Computed values

| Crystal | Space group | Case | Theory | Remark | Result |
|---|---|---|---|---|---|
| BaGa2Ge2 | P-3m1 | (11-20) surface, 10.8 Å film | TM | - | work function φ 3.20 eV |
| Mg4CdTe5 | R3m | (11-20) surface, 9.1 Å film | vdW-DF-C09 | - | conduction band minimum below the vacuum level 3.36 eV |
| tetragonal Y<sub>4</sub>Co<sub>4</sub>InGa | P4/m | - | HSE | doubtful: it relaxed to a cell whose proportions differ from the given one's by over 8% | isotropic aggregate V<sub>P</sub> 4.410 km/s; aggregate shear-wave velocity V<sub>S</sub> 2.608 km/s; Debye temperature derived from elastic moduli 312.1 K |
| D019 Mn3Ga | P63/mmc | W substituting for Ga, 1 in 6 | rMS-RPBEl | not the ground state; doubtful: it includes the strain energy of another functional's geometry | substitution energy 1.26 eV |
| CsH2I | Pmmn | Te substituting for I, 1 in 8 | GGA-PBEsol | - | net spin magnetic moment per cell 1 Bohr magnetons; maximum local spin moment 0.341 Bohr magnetons |
| cubic Nb<sub>3</sub>Mo<sub>13</sub> | Pm-3m | Mo-site Re (Re<sub>Mo</sub>) (site 3 of 4), 1 in every 26 substituted | MACE-MPA-0 (machine-learned potential) | - | substitution energy 0.05 eV |
| orthorhombic FeSi<sub>2</sub> | - | Fe-site W (W<sub>Fe</sub>) (site 2 of 2), 1 in every 8 substituted | r2SCAN+rVV10 | - | substitution energy 1.94 eV |
| orthorhombic YNiIn<sub>2</sub> | Cmcm | Ni-site Zn (Zn<sub>Ni</sub>), 1 in every 8 substituted | HSE | - | D(E) averaged from about 0.4 eV below to about 0.4 eV above E<sub>F</sub> 0.313 states/eV per atom |